Computed values

[DFT (r2SCAN)] a-InGaZnO4 obtained at a quenching rate of 270 K ps⁻¹, Zn atom (bonded to 5 O; 3.46 Å from the defect) at an O vacancy holding one H (charge +1; as H on metal; the missing O was bonded to 2 In and 2 Zn; nearest metals Zn at 2.0 Å, Zn at 2.0 Å, In at 2.1 Å, Zn at 3.2 Å and Ga at 3.3 Å) (remark: such values missed their lab check; a learned potential made the glass; includes a lasting rearrangement of the glass): ⁶⁷Zn NQCC (C_Q) = -15.9 MHz, η (EFG) = 0.66